Calculated properties

r²SCAN predicts that Li3Nb2BiO9 [P-3m1] has a mh* (harmonic average over directions) of 1.695 m0.

r²SCAN predicts that ordered Al0.75In0.25P0.75As0.25 [Pmm2, no. 25] has a total (electronic + ionic) dielectric constant of 10.